Computed values

HexSH adsorbed on α-cristobalite SiO2(101) with 4.9 single silanols per nm², non-dissociative adsorption, θ = 0.61 nm⁻² / r2SCAN+rVV10 / sum of the net atomic Bader charges over the adsorbate: 0.06 e / VL shift upon adsorption: -0.06 eV
RuF(ad) + H(ad) → Ru(ad) + HF(ad) on Ru(0001) / r2SCAN+rVV10//rev-vdW-DF2 (remark: the same calculation in rev-vdW-DF2 missed its lab check; the saddle is only one stage's, and another may be higher; DFT didn't follow the whole path) / activation barrier with respect to the separately adsorbed reactants: 1.70 eV
polar orthorhombic (space group No. 29) ZrO2 with Si on 6.25% of cation sites and uncompensated V_O on 3.12% of the O sublattice, cell relaxed to zero stress, single Zr30Si2O62 SQS, all units switched together through Pbcm, oxygen penetrating the cation planes / r2SCAN+rVV10 (remark: this method missed its lab check; real films switch at far lower fields) / forward-switching intrinsic E_c, from the steepest gradient of the energy–polarization path: 17.9 MV/cm / E_c (intrinsic, max. path slope, backward): 17.0 MV/cm
osmium (Os) (P63/mmc, no. 194), isolated [0001] wire in vacuum, 1.5 nm in diameter,, 54 atoms per unit cell, T = 300 K, transport along the wire axis / PBEsol on rescaled r2SCAN geometries (remark: not checked against measurements; functionals differ widely on its moments; the k-mesh may miscount a channel) / ballistic conductance G_b with E_F shifted by -0.2 eV: 23.8 G₀ / ballistic conductance G_b with E_F shifted by -0.1 eV: 24.8 G₀ / ballistic conductance G_b with E_F shifted by +0.1 eV: 23.0 G₀ / ballistic conductance G_b with E_F shifted by +0.2 eV: 27.0 G₀
IGZO (ZnInGaO4) (R3m, no. 160), Ta replacing Ga (Ta_Ga), ordered structure, +2 charge state, defect concentration 1×10²⁰ cm⁻³, electron-phonon scattering neglected / HSE06 (partly with r2SCAN force constants) + T-matrix and Boltzmann transport (remark: the same calculation in r2SCAN missed its lab check on dopants that give free carriers; the defect's scattering is probably a little low; the real, disordered material conducts heat much less well) / avg. phonon-defect scattering rate (ΔIFC only, f = 0.5 THz): 0.010 ns⁻¹ / avg. phonon-defect scattering rate (ΔIFC only, f = 1 THz): 0.14 ns⁻¹ / avg. phonon-defect scattering rate (ΔIFC only, f = 1.5 THz): 0.69 ns⁻¹ / avg. phonon-defect scattering rate (ΔIFC only, f = 2 THz): 2.3 ns⁻¹ / avg. phonon-defect scattering rate (ΔIFC only, f = 3 THz): 40 ns⁻¹ / avg. phonon-defect scattering rate (ΔIFC only, f = 4 THz): 49 ns⁻¹
CH3CH2CHCH2(ads) on Ir(211) / rev-vdW-DF2 / shortest C-Ir distance (adsorbate C, surface Ir): 2.12 Å / length of the longest C-C bond within the adsorbed species: 1.52 Å
amorphous HfO2 with 6.7 F per nm², reaction HfI* + F* + HI(g) → HfI2* + HF(g) at a top Hf atom (originally bonded to 5 F and 1 O), 1.19 nm² cell / rev-vdW-DF2//r2SCAN+rVV10 (remark: not checked against measurements; a state may be metastable; one patch of a glass that a learned potential made; the surface is metastable, as it has a lower form) / reaction energy of the ligand's uptake: 0.46 eV
gaseous PS2⁺, singlet, rearranged, cation of: phosphorus disulfide / ωB97X-D3(BJ) / Hirshfeld partial charge on phosphorus: 0.54 e / Hirshfeld net atomic charge on each sulfur: 0.23 e
gas-phase reaction In(allyl)Cl2 → InCl2 + allyl / r2SCAN-D4//PBE0-D3(BJ) (remark: not checked against measurements) / bond dissociation energy at 298 K (as an enthalpy): 164.1 kJ/mol
the aqueous cleavage of the Si-N bond of Si(NH2)3-N(SiH3)2 (a cluster model of silicon nitride) by HF with HCl, 3 further explicit waters, etchant at 1 mol/L, its parts already together, associative path / LC-ωPBE-D3(BJ)/SMD//B3LYP-D4 (remark: this method missed its lab check) / Gibbs free energy of the reactant complex relative to the separated reactants at 25 °C: -33.5 kJ/mol / relative Gibbs energy of TS1 (Si-O formation, 25 °C, separated reactants taken as zero): -19.8 kJ/mol / Gibbs free energy at 25 °C of adduct intermediate Int1 referenced to the infinitely separated reactants: -39.7 kJ/mol / Gibbs free energy of TS2 (2 H transfers) relative to the separated reactants at 25 °C: -40.3 kJ/mol / second-intermediate free energy referenced to the free reactants (adduct, 25 °C): -93.7 kJ/mol / ΔG(separated reactants → adduct IM3) at 25 °C: -81.2 kJ/mol
amorphous Ga2O3, O atom (bonded to 4 Ga at 1.86 to 2.23 Å), defect-free, quenched sample 1 / r²SCAN (remark: such values missed their lab check; a learned potential made the glass) / ¹⁷O C_Q: 4.77 MHz / EFG asymmetry parameter η: 0.87
the aqueous cleavage of the Si-N bond of Si(NH2)3-NHSiH3 (a cluster model of silicon nitride) by H2O2 (keeping its O-O bond), 3 further explicit waters, etchant at 1 mol/L, associative path / ωB97M-V/SMD//B3LYP-D4 (remark: this method missed its lab check) / electronic energy ΔE of the product complex referenced to the free reactants: -99.5 kJ/mol
bare Ag(111), recoil ejection of Ag from the surface, kick along the outward normal to the Ag atom, which has 9 Ag-Ag bonds to the surface and is outermost, 0.86 nm² cell at 0 K / r2SCAN molecular dynamics (remark: this method missed its lab check on differences between elements' cohesive energies; from the kinematics of one elastic head-on hit from behind, so not a sputtering threshold) / lowest helium ion kinetic energy that can impart the threshold recoil: 26.7 eV / lowest neon ion kinetic energy that can impart the threshold recoil: 6.93 eV / lowest argon ion kinetic energy that can impart the threshold recoil: 4.67 eV / lowest krypton ion kinetic energy that can impart the threshold recoil: 3.74 eV / lowest xenon ion kinetic energy that can impart the threshold recoil: 3.72 eV / threshold incident electron energy E_th for knock-on ejection: 157 keV
SiBr3Cl* → SiBr2Cl* + Br* on the Si-terminated NbSi2(10-12) surface / rev-vdW-DF2 / Si–Br distance in the transition state, breaking bond: 2.37 Å / ν_imag of the transition state (magnitude, slab frozen): 78 1/cm / net Bader charge of the adsorbate at the transition state: -0.23 e / E_ZPE(TS) − E_ZPE(IS): -0.02 eV
first intermediate in the cleavage of the Si–O bond of the SiO2 cluster model Si(OSiH3)2(OH)-OH by H3PO4 in aqueous solution, 3 further explicit waters, etchant at 1 mol/L, associative path; at this point: adduct / ωB97M-V/SMD//B3LYP-D4 / Wiberg bond index of the Si–O bond to the leaving group: 0.64 / q_IAO(central Si): 1.87 e / leaving-oxygen IAO charge: -0.84 e
TaI(ads) + H(ads) → Ta(ads) + HI(ads) on Al-terminated Al3Ta(110) / harmonic transition-state theory on r2SCAN+rVV10//rev-vdW-DF2 (remark: the same calculation in rev-vdW-DF2 missed its lab check on barriers; a lower minimum lies just before the saddle) / log10 of the site-normalized forward rate constant in s⁻¹ at unit coverages, 200 °C: -10.5 / log10 of the site-normalized forward rate constant in s⁻¹ at unit coverages, 300 °C: -6.2 / log10 of the site-normalized forward rate constant in s⁻¹ at unit coverages, 400 °C: -3.2